Calculated properties

At the scalar-relativistic r2SCAN level, a single gas-phase pair of neutral Re and Tl atoms (lowest electronic state found) shows an E(HOMO) at a distance of 0.45 Å of -3.60 eV, an E(HOMO) at a distance of 0.5 Å of -4.69 eV, an E(HOMO) at a distance of 0.6 Å of -4.87 eV, an E(HOMO) at a distance of 0.7 Å of -5.51 eV, an E(HOMO) at a distance of 0.8 Å of -5.23 eV and an E(HOMO) at a distance of 0.9 Å of -5.00 eV.